DFT results

We ran r²SCAN+rVV10 on an unsupported (10-10)-oriented slab of 8 cation layers from the P-3m1 hexagonal polymorph of La2O3 (indexed on a 3.9 × 3.9 × 6.1 Å cell, bare) (remark: not checked against measurements) and found that its longitudinal surface stress along the 3.93 Å edge of the surface cell (negative if compressive) is 3.57 N/m, its surface stress ⊥ 3.93 Å cell edge (+ tensile, − compressive) is -0.77 N/m and its surface shear stress magnitude along the 3.93 Å cell vector is 0.36 N/m.